r²SCAN run on PbSnSe2 in R-3m, (11-20) surface, 8.5 Å film finished: valence band maximum below the vacuum level = 4.66 eV
MACE-MPA-0+D3(BJ) (machine-learned potential) run on Hf2Sn2Se7S in Cm finished: atomic volume = 25.2 A^3/atom
GFN1-xTB (tight binding) run on Mo3 Re1 S5 Se3 in No. 6, phosphorus dopant on a selenium site (site 2 of 3), substituted fraction x = 1/6 (remark: doubtful: it relaxed to a cell whose proportions differ from the given one's by over 8%) finished: DOS within ~0.4 eV of E_F = 0.214 states/eV per atom
GFN1-xTB (tight binding) run on Al2 As1 In5 P6 in No. 44 finished: bulk elastic modulus = 68 GPa
PBE+D3 run on Bi5 Sb1 Se1 Te5 in No. 156, neutral bismuth monovacancy (site 1 of 5), 36-site supercell finished: calculated HOMO-LUMO gap = 0.000 eV
GGA-PBE run on hcp Cu in P63/mmc finished: unit-cell parameter a = 2.571 Å, lattice constant c = 4.195 Å, density = 8.788 g/cc, nearest-neighbor distance averaged over all atoms = 2.570 Å, separation of the closest pair of atoms = 2.570 Å [measured: Cu (cubic, Fm-3m): density = 8.92 g/cm³ (293 K)]
GGA-PBE run on Mo1 Nb1 in No. 65, (010) facet, 13.8-Å-thick slab finished: nearest-neighbor distance averaged over all atoms = 2.746 Å, slab thickness d between the centres of the outermost atoms = 11.51 Å, separation of the closest pair of atoms = 2.684 Å
GGA-PBE run on Co2 Si2 Zr1 in No. 139, ruthenium dopant on a cobalt site, substituted fraction x = 1/10 (remark: doubtful: it includes the strain energy of another functional's geometry) finished: substitution energy = 0.20 eV
PBE+D3 run on paraguanajuatite (bismuth selenide), sheet, 1 ML finished: valence band maximum below the vacuum level = 5.94 eV
SevenNet-l3i5 (machine-learned potential) run on germanium nitride in No. 220, neutral lithium in an interstitial position, 28 atoms per supercell, pure elements as reference finished: formation energy = 1.62 eV
GGA-PBEsol run on Ca1 Ga1 in No. 63, (100) facet, 5.9-Å-thick slab finished: DOS within ~0.2 eV of E_F = 0.427 states/eV per atom
GGA-PBEsol run on InAlSe3 in R3c finished: G_H = 28.77 GPa, isotropic Young's modulus in the Voigt–Reuss–Hill (VRH) scheme = 76.08 GPa, C11 = 120.1 GPa, C12 = 59.93 GPa, C13 = 43.33 GPa
PET-MAD-S 1.6 (machine-learned potential) run on Ga1 In2 S3 Se1 in No. 156, sheet, 1 ML (remark: doubtful: it includes the strain energy of another functional's geometry) finished: formation energy = -0.64 eV/atom
vdW-DF-cx run on Al4 Ni3 in No. 12 (remark: doubtful: it includes the strain energy of another functional's geometry) finished: formation energy = -0.37 eV/atom
PBE+D3(BJ) run on ordered Sb₂S₁.₅Te₁.₅ in No. 8, neutral sulfur monovacancy (site 2 of 3), 30-site supercell finished: average outward breathing displacement of the defect's nearest neighbours = -0.111 Å, largest displacement of a host atom = 0.201 Å
PET-MAD-S 1.6 (machine-learned potential) run on C5 W6 in No. 12 finished: G_H = 178.9 GPa, isotropic Young's modulus in the Voigt–Reuss–Hill (VRH) scheme = 460.9 GPa